| Formula | Case | Method | Remark | Result |
|---|---|---|---|---|
| chlorinated (-111) surface of monoclinic HfO2 carrying 2.3 terminal (singly bonded) and 6.9 bridging Cl per nm² | C atom (bonded to H and 2 O) of intact adsorbed HCOOH, 0.76 nm⁻² coverage | r2SCAN ΔSCF on r2SCAN+rVV10 geometries | not checked against measurements | C 1s initial-state CLS relative to the C bonded to H and 2 O in the free HCOOH molecule 1.81 eV |
| adsorbate-free Cu (100) facet | C atom (bonded to 3 H and C; one of 2 alike) of intact adsorbed iPrOH, 0.99 nm⁻² coverage | r2SCAN ΔSCF on r2SCAN+rVV10 geometries | not checked against measurements | initial-state part of the C 1s shift (relative to C bonded to 3 H and C in gaseous iPrOH, a mean over 2 such atoms, after adding the adsorbate-free surface's work function) 1.34 eV |
| distorted cubic TaN(100) without adsorbates | C atom (bonded to N and 3 C; one of 2 alike) of intact adsorbed SiH2(NHtBu)2, 0.65 nm⁻² coverage | r2SCAN ΔSCF on r2SCAN+rVV10 geometries | not checked against measurements; the thin slab distorts; the surface is metastable, as it has a lower form; the slab is probably too thin, so it may be 0.4 eV off | initial-state part of the C 1s shift (relative to C bonded to N and 3 C in gaseous SiH2(NHtBu)2, after adding the adsorbate-free surface's work function) 1.20 eV |